Task: estimate the r2SCAN result for Ti2TaGe6 [C222].
Answer: bulk modulus 139 GPa